Formula	Symmetry	Case	Method	Remark	a_iso(⁶⁷Zn) [MHz]	b(⁶⁷Zn) (hyperfine convention A∥ = a + 2b) [MHz]
wurtzite ZnO	No. 186	v_O–Ag_Zn, charge +2, spin 1/2, about Cs symmetry, nucleus: Zn with 4 O at 1.96 to 1.98 Å, 3.52 Å from the atom with the most spin	r2SCAN on HSE06 geometries	the isotropic part lacks core polarization	-6.86	1.21